DFT results

## ZnBe3Se4 [P-43m]
r2SCAN results
electronic permittivity: 5.78
ionic permittivity: 2.33
refractive index: 2.40
birefringence: 0.000
reflectance below the gap: 0.170
electronic polarisability: 21.7 Å³ per formula unit

## Cu3NbSe3Te [R3m, rhombohedral]
HSE06 results
electronic permittivity: 6.70
refractive index: 2.59
birefringence: 0.062
reflectance below the gap: 0.196
electronic polarisability: 29.6 Å³ per formula unit